Computed values

1. monoclinic hafnium oxide, Ti_Hf-Vac_Hf pair: DFT-r2SCAN (remark: some electrons of Ti_Hf–v_Hf(-5) may be the host's own; Ti_Hf–v_Hf(-5) may not be converged; Ti_Hf–v_Hf can rearrange into a lower defect; v_Hf(-4) may not be converged) binding energy E_b for Ti_Hf (q = -1) + Vac_Hf (q = -4) → (Ti_Hf-Vac_Hf) (q = -5) (positive = bound) -0.48 eV